Ca(HSeO3)2·H2O (P-1, no. 2) / r2SCAN + spin-orbit coupling / valence spin splitting 0.00 meV / valence spin splitting coefficient α 0.00 eV Å / conduction spin splitting 0.00 meV / conduction spin splitting coefficient α 0.00 eV Å
AgYBaTeSe2 (Cmcm, no. 63) / r2SCAN + spin-orbit coupling / valence spin splitting 0.00 meV / valence spin splitting coefficient α 0.00 eV Å / conduction spin splitting 0.00 meV / conduction spin splitting coefficient α 0.00 eV Å
HgPb2O2F2 (C2/m, no. 12) / r2SCAN + spin-orbit coupling / valence spin splitting 0.00 meV / valence spin splitting coefficient α 0.00 eV Å / conduction spin splitting 0.00 meV / conduction spin splitting coefficient α 0.00 eV Å
InBa2AsS5 (Cmc21, no. 36) / r2SCAN + spin-orbit coupling / valence spin splitting 7 meV / conduction spin splitting 3 meV / conduction spin splitting coefficient α 0.25 eV Å
dittmarite-type KMgPO4·H2O / r2SCAN + spin-orbit coupling / valence spin splitting 4 meV / conduction spin splitting 0.00 meV
RbKBi2S4 (C2) / r2SCAN + spin-orbit coupling / valence spin splitting 1 meV / conduction spin splitting 16 meV / conduction spin splitting coefficient α 0.14 eV Å
RbY2AgS4 (Cmcm) / r2SCAN + spin-orbit coupling / valence spin splitting 0.00 meV / valence spin splitting coefficient α 0.00 eV Å / conduction spin splitting 0.00 meV / conduction spin splitting coefficient α 0.00 eV Å
Ge2Br3F (C2/m, no. 12) / r2SCAN + spin-orbit coupling / valence spin splitting 0.00 meV / valence spin splitting coefficient α 0.00 eV Å / conduction spin splitting 0.00 meV / conduction spin splitting coefficient α 0.00 eV Å
Nb4Ti3Ba8O24 (P3m1, no. 156) / r2SCAN + spin-orbit coupling / valence spin splitting 0.00 meV / conduction spin splitting 0.00 meV
ZnSeO3 (P21/c, no. 14) / r2SCAN + spin-orbit coupling / valence spin splitting 0.00 meV / valence spin splitting coefficient α 0.00 eV Å / conduction spin splitting 0.00 meV / conduction spin splitting coefficient α 0.00 eV Å
C18H33N3O5 (P1, no. 1) / r2SCAN + spin-orbit coupling / valence spin splitting 0.00 meV / conduction spin splitting 0.00 meV
CsBaMg2F7 (P4/mmm) / r2SCAN + spin-orbit coupling / valence spin splitting 0.00 meV / valence spin splitting coefficient α 0.00 eV Å / conduction spin splitting 0.00 meV / conduction spin splitting coefficient α 0.00 eV Å
C18H17NO4 (P21, no. 4) / r2SCAN + spin-orbit coupling / valence spin splitting 0.00 meV / conduction spin splitting 0.00 meV
rutile MgF2 / r2SCAN + spin-orbit coupling / valence spin splitting 0.00 meV / valence spin splitting coefficient α 0.00 eV Å / conduction spin splitting 0.00 meV / conduction spin splitting coefficient α 0.00 eV Å
C14H20N6O8S2Zn (P-1, no. 2) / r2SCAN + spin-orbit coupling / valence spin splitting 0.00 meV / valence spin splitting coefficient α 0.00 eV Å / conduction spin splitting 0.00 meV / conduction spin splitting coefficient α 0.00 eV Å
CsGeB3O7 (Pna21, no. 33) / r2SCAN + spin-orbit coupling / valence spin splitting 0.00 meV / conduction spin splitting 0.00 meV
C8H15ClN2O (P-1, no. 2) / r2SCAN + spin-orbit coupling / valence spin splitting 0.00 meV / valence spin splitting coefficient α 0.00 eV Å / conduction spin splitting 0.00 meV / conduction spin splitting coefficient α 0.00 eV Å
InF (P63/m, no. 176) / r2SCAN + spin-orbit coupling / valence spin splitting 0.00 meV / valence spin splitting coefficient α 0.00 eV Å / conduction spin splitting 0.00 meV / conduction spin splitting coefficient α 0.00 eV Å
TlRbFr2Br6 (Fm-3m, no. 225) / r2SCAN + spin-orbit coupling / valence spin splitting 0.00 meV / valence spin splitting coefficient α 0.00 eV Å / conduction spin splitting 0.00 meV / conduction spin splitting coefficient α 0.00 eV Å
C16H19NO4 (P21, no. 4) / r2SCAN + spin-orbit coupling / valence spin splitting 0.00 meV / conduction spin splitting 0.00 meV
LiBi2InO6 (R3) / r2SCAN + spin-orbit coupling / valence spin splitting 7 meV / conduction spin splitting 12 meV / conduction spin splitting coefficient α 0.14 eV Å
SnBa3O5 (I4/mcm, no. 140) / r2SCAN + spin-orbit coupling / valence spin splitting 0.00 meV / valence spin splitting coefficient α 0.00 eV Å / conduction spin splitting 0.00 meV / conduction spin splitting coefficient α 0.00 eV Å
BaSn2O3 (C2/m) / r2SCAN + spin-orbit coupling / valence spin splitting 0.00 meV / valence spin splitting coefficient α 0.00 eV Å / conduction spin splitting 0.00 meV / conduction spin splitting coefficient α 0.00 eV Å
Ca3Te2Se (P-3m1, no. 164) / r2SCAN + spin-orbit coupling / valence spin splitting 0.00 meV / valence spin splitting coefficient α 0.00 eV Å / conduction spin splitting 0.00 meV / conduction spin splitting coefficient α 0.00 eV Å
InAc2K3S6 (C2/m, no. 12) / r2SCAN + spin-orbit coupling / valence spin splitting 0.00 meV / valence spin splitting coefficient α 0.00 eV Å / conduction spin splitting 0.00 meV / conduction spin splitting coefficient α 0.00 eV Å
SnTi2Zn2O7 (Cmcm, no. 63) / r2SCAN + spin-orbit coupling / valence spin splitting 0.00 meV / valence spin splitting coefficient α 0.00 eV Å / conduction spin splitting 0.00 meV / conduction spin splitting coefficient α 0.00 eV Å
TaK3Po2Se2 (Fmm2, no. 42) / r2SCAN + spin-orbit coupling / valence spin splitting 2 meV / valence spin splitting coefficient α 0.06 eV Å / conduction spin splitting 15 meV / conduction spin splitting coefficient α 0.35 eV Å
BeP2O6 (C2221, no. 20) / r2SCAN + spin-orbit coupling / valence spin splitting 0.00 meV / conduction spin splitting 0.00 meV
antifluorite K2S / r2SCAN + spin-orbit coupling / valence spin splitting 0.00 meV / valence spin splitting coefficient α 0.00 eV Å / conduction spin splitting 0.00 meV / conduction spin splitting coefficient α 0.00 eV Å
AgAlO2 (Pna21) / r2SCAN + spin-orbit coupling / valence spin splitting 0.00 meV / conduction spin splitting 0.00 meV
TiCaO3 (P21/c, no. 14) / r2SCAN + spin-orbit coupling / valence spin splitting 0.00 meV / valence spin splitting coefficient α 0.00 eV Å / conduction spin splitting 0.00 meV / conduction spin splitting coefficient α 0.00 eV Å
C12H14CuF3O2 (P-1, no. 2) / r2SCAN + spin-orbit coupling / valence spin splitting 0.00 meV / valence spin splitting coefficient α 0.00 eV Å / conduction spin splitting 0.00 meV / conduction spin splitting coefficient α 0.00 eV Å